Mn₂HgCuO₆ (space group C2/m), temperature: 300 / Boltzmann equation in r²SCAN+U (remark: without scattering by spins) / average κ_lat (r2SCAN+U, 300 K): 20.9 W/m-K / lowest directional κL at room temperature (r2SCAN+U, phonon BTE): 15.70 W/m-K / ratio of maximum to minimum directional lattice thermal conductivity at room temperature from the Boltzmann transport equation with r2SCAN+U: 1.57
MoLaO₃ (space group Pnma), temperature: 300 / Boltzmann equation in r²SCAN+U (remark: without scattering by spins) / average κ_lat (r2SCAN+U, 300 K): 5.23 W/m-K / lowest directional κL at room temperature (r2SCAN+U, phonon BTE): 5.01 W/m-K / ratio of maximum to minimum directional lattice thermal conductivity at room temperature from the Boltzmann transport equation with r2SCAN+U: 1.08